Compound	Space group	Functional	Linear dichroism of the Li K edge [Mb]	Depth of the Li K edge's first peak under the conduction band by the Bethe-Salpeter equation [eV]
rock-salt LiH	-	BSE on r2SCAN	0.000	0.4
LiBH4	F-43m	BSE on r2SCAN	0.000	2.6